Computed values

[hybrid DFT (HSE06)] AsP5, neutral P vacancy defect (site 4 of 5) in a sheet, 30-atom cell (remark: doubtful): ionization energy = 5.64 eV
[DFT-PBEsol] intermetallic Ru2Co3 in P3m1, No. 156, substitutional Ni impurity at the Ru site (site 4 of 4), 25% Ni: D(E) averaged from about 0.4 eV below to about 0.4 eV above EF = 1.178 states/eV per atom, DOS spin polarization near EF = -11.00 %, total magnetization of the cell = 7.736 μB, largest local magnetic moment (spin contribution) = 1.673 μB
[PBEsol+DMFT] SnMnSb2O8 in Cmmm, No. 65, neutral O self-interstitial, 24-atom cell (remark: not the ground state): largest persistent d-electron local moment in the paramagnet = 4.804 μB, maximum instantaneous local moment of a d shell = 4.824 μB
[HISS+SOC] ScAgTe2 in P-421m, (001) surface, 9.1 Å film (remark: doubtful: it includes the strain energy of another functional's geometry): surface energy γ = 0.33 J/m^2
[DFT-PBEsol] KGeVCl6 in P312, No. 149, neutral Cl self-interstitial, 27-atom cell: total magnetization of the cell = 5 μB, largest local magnetic moment (spin contribution) = 1.577 μB
[vdW-DF2] TiRuIrSn in I-4m2, Bi substituting for Sn, 1 in 8: D(E) averaged from about 0.4 eV below to about 0.4 eV above EF = 0.389 states/eV per atom
[DFT (r2SCAN)] Ta2W in P-3m1, (11-20) surface, 9.1 Å film: work function φ = 4.77 eV
[vdW-DF2] calcium gold indium germanide Ca3AuIn3Ge2 in P-62m, No. 189: D(E) averaged from about 0.2 eV below to about 0.2 eV above EF = 0.223 states/eV per atom
[DFT (r2SCAN)] lanthanum arsenide LaAs5 in P2_1/m, No. 11: length of lattice vector a = 4.906 Å, b = 10.42 Å, length of lattice vector c = 6.023 Å
[r2SCAN+SOC] B6N3P2As in P3m1, No. 156: D(E) averaged from about 0.4 eV below to about 0.4 eV above EF = 0.034 states/eV per atom
[HSE03] intermetallic La5Ag4 in C2/m, No. 12, (010) face, 4.0 Å film: theoretical bandgap energy = 0.00 eV
[BEEF-vdW] MnP-type WP: D(E) averaged from about 0.2 eV below to about 0.2 eV above EF = 0.395 states/eV per atom
[DFT-PBEsol] intermetallic MgLa2Al in P4/mmm, No. 123, (110) face, 8.0 Å film: surface energy γ = 0.92 J/m^2
[r2SCAN+SOC] In3Ga3As5Sb in Pmm2, P substituting for Sb, 1 in 4 (remark: doubtful: it includes the strain energy of another functional's geometry): substitutional energy = -0.54 eV
[DFT (r2SCAN)] ScZr2Bi in Cmcm, (001) surface, 8.5 Å film: work function φ = 3.67 eV
[hybrid DFT (HSE06)] calcium silver germanide Ca3Ag2Ge4 in C2/m, No. 12, (010) face, 8.7 Å film: work function φ = 3.58 eV